Calculated properties

r²SCAN gives Mg3Sn(CO3)4 (#155) a bulk modulus divided by modulus of rigidity of 2.36, a speed of longitudinal sound waves of 6.95 km/s, a transverse sound velocity of 3.62 km/s, a v_m of 4.05 km/s, a Θ_D of 552 K and a minimum lattice thermal conductivity of 1.7 W/m·K. r2SCAN+rVV10 gives Na2InPuTe4 (#10) an atomic volume of 31.2 Å^3/atom. r²SCAN gives MnFe3 (#25) a d(log moment)/d(log volume) of 0.44 and a bulk modulus of 141 GPa. r2SCAN+U gives K2CrH2F8 (#14) an elastic tensor component C11 of 36.5 GPa, an elastic tensor component C12 of 17.8 GPa, an elastic tensor component C13 of 10.3 GPa, an elastic tensor component C22 of 42.5 GPa, an elastic tensor component C23 of 10.9 GPa and an elastic tensor component C33 of 24.7 GPa. r²SCAN gives Zr3Cr2Mn7 (#166) a mean Zr Bader volume of 16.2 Å³, a mean Cr Bader volume of 15.3 Å³ and a mean Mn Bader volume of 16.2 Å³. r2SCAN+rVV10 gives LaYSb2 (R-3m) a number of 5p electrons per antimony atom in filled states of 3.8 and an E_F-referenced center of mass of the occupied Sb 5p partial DOS of -1.92 eV. r²SCAN predicts that SrPdAg4 (#187) has an ε_2^inter(3 eV) of 6.5 and an ε_2^inter(5 eV) of 3.7. r²SCAN gives SrPd3AgIn (#187) a Fermi-level density of states of 0.33 per eV per atom.